Calculated properties

WMoCo$_{2}$Al$_{4}$ (Pmm2), (001) in-plane biaxial strain of -0.5%
functional: GGA-PBE
remark: not the ground state
longest Co–neighbour distance in the first coordination sphere: 2.950 Å
out-of-plane strain ε$_{⊥}$ for the (001) orientation: 0.472 %

Co$_{2}$Cu$_{2}$Al (Imm2), -1.5% axial strain in the [100] direction
functional: GGA-PBEsol
longest Co–neighbour distance in the first coordination sphere: 2.708 Å